{"formula": "Al3CoY3Si2", "sg": "P-62m", "xc": "GGA-PBE", "ΔH_f [eV per atom]": -0.7}
{"formula": "FeF4", "sg": "P42/mnm", "xc": "r²SCAN+U+rVV10", "net magnetic moment μ [μB per atom]": 0.0}